{"formula": "CrFeIr2", "sg": "Pmm2", "xc": "DFT (r2SCAN)", "lattice constant a [Å]": 2.654, "lattice constant b [Å]": 4.130, "lattice constant c [Å]": 4.548}
{"formula": "Ca4N2ClI", "sg": "R-3m", "xc": "DFT (r2SCAN)", "lattice constant a [Å]": 3.731, "lattice constant c [Å]": 41.48}
{"formula": "MgPb2SnSe4", "sg": "P-1", "xc": "hybrid DFT (HSE06)", "lattice constant a [Å]": 4.209, "lattice constant b [Å]": 7.337, "lattice constant c [Å]": 7.337}
{"formula": "Ba4LaRu3O12", "sg": "C2/m", "case": "Fe-for-Ru substitution (Fe_Ru) (site 1 of 2), 1 in 6", "xc": "DFT (r2SCAN)", "lattice constant a [Å]": 10.24, "lattice constant b [Å]": 5.917, "lattice constant c [Å]": 10.72, "mean distance from the doped site to its 6 nearest neighbours [Å]": 1.928, "change in volume per atom [%]": -0.681}